First-principles data

Formula; Symmetry; Case; Method; Remark; top zone-centre optical mode [1/cm]
GaRuAl; Cmcm, No. 63; -; DFT-HSE06; without LO-TO splitting; 393
In7N2P4As; R3m; -; DFT-r2SCAN; without LO-TO splitting; 516
SnAgNaMgS4; I-4, No. 82; +2.4% [001] uniaxial strain, lateral dimensions fixed; DFT-r2SCAN; without LO-TO splitting; 339
ScBN2; P2/m, No. 10; -; PET-OMat-S (machine-learned potential); without LO-TO splitting; 1056
Al3Ga2InSb6; P3m1, No. 156; -; DFT-HSE06; without LO-TO splitting; 332
Ir3V; Pm-3m, No. 221; -; optB88-vdW; without LO-TO splitting; 176
AgPtW; P4/nmm, No. 129; ε_biax = -1.2% in the (001) plane; DFT-PBEsol; without LO-TO splitting; 221
Be2Ge2P3Sb; C2; -; DFT-HSE06; without LO-TO splitting; 595
antiperovskite InSc3N; -; [111] axis strained uniaxially by -3%; HISS; without LO-TO splitting; 506
Au2ThRb2Te4; C2/m, No. 12; -; DFT-r2SCAN; without LO-TO splitting; 151
Sc2SnAs; R-3m; -; DFT (LDA); without LO-TO splitting; 285
Si3Te4; R-3m; -; rVV10; without LO-TO splitting; 292